Calculated properties

Formula  Space group  Method  Remark  Result
CuAu-ordered copper aluminum diselenide  -  r2SCAN and r2SCAN+rVV10  -  highest LO frequency of the IR-active modes 388 1/cm
WCa2O5  C2  r2SCAN  signs depend on the cell's orientation  Pockels tensor component r22 2.23 pm/V; Pockels tensor component r61 2.07 pm/V; Pockels tensor component r32 1.24 pm/V; Pockels tensor component r43 1.00 pm/V; Pockels tensor component r12 0.59 pm/V; Pockels tensor component r52 -0.24 pm/V